Calculations on the (114) surface of MgGeSb2 (I-42d) with r2SCAN+rVV10 yield a surface energy of 0.7 J/m2.
Calculations on the (001) facet of LaPtN (P4₂/mmc, tetragonal) with r²SCAN (remark: perhaps lowered by a distortion) yield a surface energy of 0.9 J/m2.